DFT results

cubic Fe2RhGe (space group F-43m)
functional: r²SCAN
reflectivity (450 nm): 43 %
reflectivity (550 nm): 56 %
reflectivity (633 nm): 64 %
reflectivity (650 nm): 64 %

monoclinic Sc3Zn2Ga4 (space group C2/m)
functional: r²SCAN
reflectivity (450 nm): 47 %
reflectivity (550 nm): 49 %
reflectivity (633 nm): 50 %
reflectivity (650 nm): 51 %

hexagonal Nb3AsS3 (space group P63/m)
functional: r²SCAN
reflectivity (450 nm): 38 %
reflectivity (550 nm): 41 %
reflectivity (633 nm): 42 %
reflectivity (650 nm): 41 %

tetragonal Y2NiPdC (space group P4/mmm)
functional: r²SCAN
reflectivity (450 nm): 45 %
reflectivity (550 nm): 46 %
reflectivity (633 nm): 51 %
reflectivity (650 nm): 51 %

tetragonal MgNiIn4 (space group I4/mcm)
functional: r²SCAN
reflectivity (450 nm): 73 %
reflectivity (550 nm): 71 %
reflectivity (633 nm): 70 %
reflectivity (650 nm): 70 %

cubic HoTl (space group Pm-3m)
functional: r²SCAN
reflectivity (450 nm): 65 %
reflectivity (550 nm): 64 %
reflectivity (633 nm): 62 %
reflectivity (650 nm): 62 %

orthorhombic Hf4SiC2 (space group Cmcm)
functional: r²SCAN
reflectivity (450 nm): 42 %
reflectivity (550 nm): 41 %
reflectivity (633 nm): 42 %
reflectivity (650 nm): 42 %

NaIr4P12 (space group Im-3)
functional: r²SCAN
reflectivity (450 nm): 41 %
reflectivity (550 nm): 36 %
reflectivity (633 nm): 33 %
reflectivity (650 nm): 33 %

monoclinic Sc6AsP5 (space group C2/m)
functional: r²SCAN
reflectivity (450 nm): 40 %
reflectivity (550 nm): 41 %
reflectivity (633 nm): 42 %
reflectivity (650 nm): 42 %

tetragonal Au7GeBi2 (space group P-4m2)
functional: r²SCAN
reflectivity (450 nm): 59 %
reflectivity (550 nm): 67 %
reflectivity (633 nm): 71 %
reflectivity (650 nm): 72 %

Pt3Au2 (space group R-3m)
functional: r²SCAN
reflectivity (450 nm): 62 %
reflectivity (550 nm): 67 %
reflectivity (633 nm): 70 %
reflectivity (650 nm): 71 %

tetragonal RuCu2Al3 (space group P4/mmm)
functional: r²SCAN
reflectivity (450 nm): 48 %
reflectivity (550 nm): 49 %
reflectivity (633 nm): 56 %
reflectivity (650 nm): 56 %

orthorhombic SrSbS3 (space group Pnma)
functional: r²SCAN
reflectivity (450 nm): 26 %
reflectivity (550 nm): 26 %
reflectivity (633 nm): 32 %
reflectivity (650 nm): 32 %

tetragonal Mg2Pd2In (space group P4/mbm)
functional: r²SCAN
reflectivity (450 nm): 63 %
reflectivity (550 nm): 70 %
reflectivity (633 nm): 76 %
reflectivity (650 nm): 77 %

hexagonal Hf3Pt2CuZn3 (space group P-62m)
functional: r²SCAN
reflectivity (450 nm): 54 %
reflectivity (550 nm): 56 %
reflectivity (633 nm): 59 %
reflectivity (650 nm): 59 %

monoclinic Pt3Cu8 (space group C2/m)
functional: r²SCAN
reflectivity (450 nm): 56 %
reflectivity (550 nm): 61 %
reflectivity (633 nm): 64 %
reflectivity (650 nm): 65 %

rhombohedral LaNiIr2 (space group R-3m)
functional: r²SCAN
reflectivity (450 nm): 58 %
reflectivity (550 nm): 64 %
reflectivity (633 nm): 66 %
reflectivity (650 nm): 67 %

In2Nb3Se4S2 (space group P-6m2)
functional: r2SCAN+rVV10
reflectivity (450 nm): 45 %
reflectivity (550 nm): 42 %
reflectivity (633 nm): 38 %
reflectivity (650 nm): 38 %

MgMn3Fe3P4 (space group P-6m2)
functional: r²SCAN
reflectivity (450 nm): 48 %
reflectivity (550 nm): 52 %
reflectivity (633 nm): 48 %
reflectivity (650 nm): 48 %

orthorhombic Na2PdPtIn4 (space group Amm2)
functional: r²SCAN
reflectivity (450 nm): 56 %
reflectivity (550 nm): 63 %
reflectivity (633 nm): 68 %
reflectivity (650 nm): 68 %

tetragonal Mg3Rh4Ge (space group I4/mmm)
functional: r²SCAN
reflectivity (450 nm): 52 %
reflectivity (550 nm): 54 %
reflectivity (633 nm): 54 %
reflectivity (650 nm): 54 %

tetragonal FeCuGe (space group P4/nmm)
functional: r²SCAN
reflectivity (450 nm): 54 %
reflectivity (550 nm): 50 %
reflectivity (633 nm): 51 %
reflectivity (650 nm): 51 %

orthorhombic Sc2Ga3 (space group Fdd2)
functional: r²SCAN
reflectivity (450 nm): 46 %
reflectivity (550 nm): 53 %
reflectivity (633 nm): 57 %
reflectivity (650 nm): 58 %

monoclinic Pt7Ag4 (space group C2/m)
functional: r²SCAN
reflectivity (450 nm): 63 %
reflectivity (550 nm): 70 %
reflectivity (633 nm): 74 %
reflectivity (650 nm): 74 %